First-principles data

1. Sc2AuAl3 (space group Pmm2): r2SCAN+rVV10 G 67 GPa, modulus of elasticity in tension 163 GPa
2. PtScGe (space group Pnma, no. 62): DFT-r2SCAN G 54 GPa, modulus of elasticity in tension 144 GPa
3. Nb3SiTe6 (space group Pnma, no. 62): r2SCAN+rVV10 G 26 GPa, modulus of elasticity in tension 63 GPa
4. BiCeSrKO6 (space group P-1, no. 2): DFT-r2SCAN G 59 GPa, modulus of elasticity in tension 151 GPa
5. ThCrPrN3 (space group Imm2, no. 44): r2SCAN+rVV10 G 114 GPa, modulus of elasticity in tension 284 GPa
6. Al4FeY (space group Pmma, no. 51): DFT-r2SCAN G 69 GPa, modulus of elasticity in tension 165 GPa
7. Bi2Sr3O (space group Cmcm, no. 63): r2SCAN+rVV10 G 23 GPa, modulus of elasticity in tension 59 GPa
8. Ga2Zn2Tb (space group I4/mmm, no. 139): DFT-r2SCAN G 57 GPa, modulus of elasticity in tension 141 GPa
9. La9Bi5O5 (space group P4/n): r2SCAN+rVV10 G 33 GPa, modulus of elasticity in tension 85 GPa
10. Bi2Au2Ca3 (space group Cmmm, no. 65): r2SCAN+rVV10 G 20 GPa, modulus of elasticity in tension 53 GPa
11. CdSb2O6 (space group P-31m): DFT-r2SCAN G 54 GPa, modulus of elasticity in tension 143 GPa
12. ferrous molybdate (space group P2/c, no. 13): r2SCAN+U G 43 GPa, modulus of elasticity in tension 118 GPa
13. Ag2HgGeTe4 (space group I-4): DFT-r2SCAN G 14 GPa, modulus of elasticity in tension 38 GPa
14. Mo8HgCa7Ba8F56 (space group P1, no. 1): r2SCAN+U G 19 GPa, modulus of elasticity in tension 51 GPa
15. SrTaRh2 (space group P4/mmm): DFT-r2SCAN G 44 GPa, modulus of elasticity in tension 116 GPa
16. Ir2MgBa3O9 (space group P6_3/mmc, no. 194): DFT-PBEsol G 54 GPa, modulus of elasticity in tension 140 GPa
17. AlIn2N3 (space group Cmc2_1, no. 36): r2SCAN+rVV10 G 77 GPa, modulus of elasticity in tension 199 GPa
18. Zr4N (space group Cmce, no. 64): DFT-r2SCAN G 64 GPa, modulus of elasticity in tension 162 GPa
19. AlNi2Si (space group P2_1, no. 4): DFT-r2SCAN G 81 GPa, modulus of elasticity in tension 212 GPa
20. NiScY2 (space group Pnma, no. 62): DFT-PBEsol G 22 GPa, modulus of elasticity in tension 60 GPa
21. Ca7Ba6 (space group C2/m, no. 12): DFT-PBEsol G 6 GPa, modulus of elasticity in tension 16 GPa
22. La5Sb3 (space group P6_3/mcm, no. 193): r2SCAN+rVV10 G 32 GPa, modulus of elasticity in tension 80 GPa
23. Ga9Ni2Y3 (space group Immm, no. 71): DFT-r2SCAN G 64 GPa, modulus of elasticity in tension 157 GPa
24. CuSr2Si (space group R3m, no. 160): r2SCAN+rVV10 G 13 GPa, modulus of elasticity in tension 33 GPa